r2SCAN+rVV10 run on BaCaCdP2 (Cmc2_1) finished: quadrupole coupling size (Ca) = 1.36 MHz, highest NQR line (Ca) = 0.288 MHz, field gradient Vzz (Cd) = 6.14 ×10²¹ V/m², field gradient's asymmetry (Cd) = 0.69